First-principles data

Co₃Ru₃Al₅Ge [Cmm2, no. 35]
functional: MACE-MPA-0 (machine-learned potential)
E_f: -0.57 eV per atom

Sc₄Sb₂SiP [P3̄m1, no. 164]
functional: r2SCAN meta-GGA
E_f: -1.09 eV per atom

Pt₂Co₂GeSi₃ [Pm, no. 6]
functional: DFT-LDA
E_f: -0.67 eV per atom

HgBe4S5 [I-4]
functional: SevenNet-0 (machine-learned potential)
E_f: -0.83 eV per atom